Simulation summary

formula  symmetry  method  result
YbCuAl  P-62m  r²SCAN  permittivity at 633 nm (ε1) -6.7; permittivity at 633 nm (ε2) 16
CsNpSe3  Pm-3m  r²SCAN+rVV10  site moments (Np) 2.81 μB; site moments (Se) -0.27 μB